Q: What does ωB97M-V//ωB97X-D3(BJ) give for gaseous CrO2H(NMe2) (name: (dimethylamido)hydridodioxochromium)?
A: The N 2p character of the added electron's orbital in the geometry-optimised anion is 42 %, the Cr 3d character of the added electron's orbital in the geometry-optimised anion is 29 %, the O 2p character of the added electron's orbital in the geometry-optimised anion is 14 %, the H 1s character of the added electron's orbital in the geometry-optimised anion is 11 % and the r_rms (added-electron orbital, anion at its optimized geometry) is 1.7 Å.